Calculated properties

A Cd dopant on an Al site (Cd_Al) (site 2 of 4) in Al4SSe3 in #156 (substituted fraction x = 1/16) was studied in PBE+D3(BJ) (remark: doubtful: the moment doesn't fit the electron count, so bands are partly filled on this k-mesh), where its net spin moment of the cell equals 0.555 μB and its largest spin moment on one atom equals 0.024 μB.
Within PBE+D3(BJ), a Se dopant on a Cl site (Se_Cl) in AsClInLi in #160 (substituted fraction x = 1/7) (remark: doubtful) is found to have a net spin moment of the cell of 0.034 μB and a largest spin moment on one atom of 0.002 μB.
A N dopant on an O site (N_O) in a sheet of OTl2 (25% N substitution) was studied in r²SCAN, where its net spin moment of the cell equals 1 μB and its largest spin moment on one atom equals 0.646 μB.
Within LDA, a N dopant on an O site (N_O) (next to 2 Nb) in K2NbO6Sb in #38 (16.7% N substitution) is found to have a net spin moment of the cell of 1 μB and a largest spin moment on one atom of 0.575 μB.
Within PBE+D3(BJ), a neutral Li monovacancy (V_Li) in LiPZn in #216 (24-atom supercell) (remark: doubtful) is found to have a net spin moment of the cell of 0.064 μB and a largest spin moment on one atom of 0.008 μB.
Within LDA, a Br dopant on a S site (Br_S) (site 4 of 4) in Ga2SSe in #156 (substituted fraction x = 1/12) (remark: doubtful) is found to have a net spin moment of the cell of 0.444 μB and a largest spin moment on one atom of 0.030 μB.
As substituting for S (next to 2 Zr) in CaZrS3 in Pnma (1 in 24) was studied in PBEsol (remark: doubtful: the moment doesn't fit the electron count, so bands are partly filled on this k-mesh), where its net spin moment of the cell equals 0.778 μB and its largest spin moment on one atom equals 0.202 μB.
A neutral Br vacancy in rock-salt RbBr in Fm-3m (32-atom cell) was studied in r²SCAN (remark: doubtful), where its net spin moment of the cell equals 1 μB.
A neutral F monovacancy (V_F) in alpha-AlF3 in #167 (32-atom supercell) was studied in WC, where its net spin moment of the cell equals 1 μB and its largest spin moment on one atom equals 0.310 μB.
Rb substituting for Ba (site 2 of 2) in Ba3Hf2SnO9 in P4/mmm (1 in 6) was studied in PW91 (remark: doubtful), where its net spin moment of the cell equals 0.120 μB and its largest spin moment on one atom equals 0.009 μB.
A neutral Sb interstitial in SbPbBiO6 in P312 (27-atom cell) was studied in r²SCAN (remark: doubtful), where its net spin moment of the cell equals 1.001 μB.
Fe substituting for Ga (site 2 of 2) in GaSe in P-6m2 (1 in 16) was studied in r²SCAN+D3(BJ) (remark: doubtful: the moment doesn't fit the electron count, so bands are partly filled on this k-mesh), where its net spin moment of the cell equals 4.898 μB and its largest spin moment on one atom equals 3.619 μB.
Cd substituting for Cr in CaCr2O4 in I41/amd (1 in 8) was studied in PBEsol, where its net spin moment of the cell equals 20 μB and its largest spin moment on one atom equals 2.812 μB.
Within PBE+D3(BJ), N substituting for S (site 3 of 4) in WMoS2Se2 in Pm (12.5% N) (remark: doubtful) is found to have a net spin moment of the cell of 0.103 μB and a largest spin moment on one atom of 0.017 μB.
Within PBE, a neutral N monovacancy (V_N) (site 2 of 2) in Al2GaN3 in #71 (30-atom supercell) (remark: doubtful: the moment doesn't fit the electron count, so bands are partly filled on this k-mesh) is found to have a net spin moment of the cell of 0.881 μB and a largest spin moment on one atom of 0.165 μB.
A neutral H monovacancy (V_H) in inverse perovskite BaH3Li (40-atom supercell) was studied in r²SCAN, where its net spin moment of the cell equals 1 μB and its largest spin moment on one atom equals 0.025 μB.
Within PBE, a neutral In monovacancy (V_In) in GaInO4Zn in #160 (28-atom supercell) is found to have a net spin moment of the cell of 3.001 μB and a largest spin moment on one atom of 0.422 μB.
Within PW91, a Nb dopant on a Hf site (Nb_Hf) in HfLi2O6W in #146 (substituted fraction x = 1/4) (remark: doubtful) is found to have a net spin moment of the cell of 0.333 μB and a largest spin moment on one atom of 0.068 μB.
A Na dopant on a Mg site (Na_Mg) in Mg2O3Zn in #164 (substituted fraction x = 1/8) was studied in r²SCAN+D4, where its net spin moment of the cell equals 1 μB and its largest spin moment on one atom equals 0.168 μB.
A Bi dopant on a Te site (Bi_Te) in CdTe (substituted fraction x = 1/16) was studied in PBEsol (remark: doubtful), where its net spin moment of the cell equals 0.164 μB and its largest spin moment on one atom equals 0.026 μB.
Within PBEsol, a Nb dopant on a Ge site (Nb_Ge) (site 2 of 2) in Ge3O8Zr in #71 (substituted fraction x = 1/6) (remark: doubtful: the moment doesn't fit the electron count, so bands are partly filled on this k-mesh) is found to have a net spin moment of the cell of 0.627 μB and a largest spin moment on one atom of 0.400 μB.
A neutral O monovacancy (V_O) in rhombohedral BiFeO3 (30-atom supercell) was studied in PBE, where its net spin moment of the cell equals 0.005 μB and its largest spin moment on one atom equals 3.705 μB.
Within revTPSS, a neutral Pd antisite on the Li site (Pd_Li) in H4Li2Pd in #139 (28-atom supercell) (remark: doubtful) is found to have a net spin moment of the cell of 0.168 μB and a largest spin moment on one atom of 0.076 μB.
Within PBE, the neutral H interstitial (H_i) in F12Mg4NaRb3 in #229 (40-atom supercell) is found to have a net spin moment of the cell of 1 μB.
A neutral Li interstitial in CuAlTi2O6 in R3 (40-atom cell) was studied in PBEsol, where its net spin moment of the cell equals 1 μB and its largest spin moment on one atom equals 0.163 μB.
A neutral Ge monovacancy (V_Ge) (site 2 of 2) in GeSi5 in #156 (48-atom supercell) was studied in PBE (remark: doubtful), where its net spin moment of the cell equals 0.222 μB and its largest spin moment on one atom equals 0.026 μB.
Within PBEsol, an Al dopant on a Si site (Al_Si) (site 2 of 2) in GeN4Si2 in #9 (substituted fraction x = 1/8) is found to have a net spin moment of the cell of 0.999 μB and a largest spin moment on one atom of 0.084 μB.
Within revPBE, a N dopant on an O site (N_O) (next to 2 Ga and 2 In) in GaInO3 in #155 (16.7% N substitution) is found to have a net spin moment of the cell of 1 μB and a largest spin moment on one atom of 0.726 μB.
Within AM05, V substituting for Ti in rutile TiO2 in P42/mnm (1 in 8) is found to have a net spin moment of the cell of 1 μB and a largest spin moment on one atom of 0.755 μB.
Within PBE+D3(BJ), a neutral Se antisite on the Mo site (Se_Mo) (site 2 of 3) in Mo3Se8W in #25 (24-atom supercell) (remark: doubtful: the moment doesn't fit the electron count, so bands are partly filled on this k-mesh) is found to have a net spin moment of the cell of 0.607 μB and a largest spin moment on one atom of 0.204 μB.
Within LDA, a neutral Y monovacancy (V_Y) in O3Y2 in #191 (30-atom supercell) is found to have a net spin moment of the cell of 2.942 μB and a largest spin moment on one atom of 0.217 μB.
Within LDA, a Ga dopant on a Pb site (Ga_Pb) in rock-salt PbSe (substituted fraction x = 1/16) (remark: doubtful) is found to have a net spin moment of the cell of 0.265 μB and a largest spin moment on one atom of 0.058 μB.